With HSEsol, we obtain for BPH [Cm] a volume of 11.1 A^3/atom.